Computed values

Compound	Space group	Case	Functional	Remark	Calculated band gap [eV]	experimental value
HfV2S4Se2	P-3m1, no. 164	-	HISS	-	0.00	-
Zr2Ta2Pt	I4/mmm, no. 139	-	DFT-LDA	-	0.00	-
CsNaTa2O6	Fm-3m	-	DFT-LDA	-	2.03	-
MnZnSe2	R-3m, no. 166	-	HSE06 hybrid DFT	not the ground state; doubtful	0.41	-
Li2InGaTe4	I-4, no. 82	-	optB88-vdW	-	1.53	-
HfZr2ScGa4Sb4	Imm2, no. 44	-	rSCAN	-	0.00	-
Si	C2/m	at 2 GPa	HSE06 hybrid DFT	-	0.79	Si (diamond, Fd-3m) at ambient pressure: band gap = 1.11 eV (298 K)
ordered MgSe0.25Te0.75	R3m, no. 160	(0001) biaxial strain, ε∥ = -2.4%, ε⊥ = 0	HSE06 hybrid DFT	-	2.87	-
Co2NiMgN	P4/mmm, no. 123	-	DFT (PBEsol)	-	0.00	-
VTiTaC3	C2, no. 5	-	PBEsol+DMFT	-	0.00	-
Zr2WN	P63/mmc	-	HSE06 hybrid DFT	-	0.00	-
Ba2ZrNbO6	Fm-3m	at 2 GPa	TM	-	0.00	-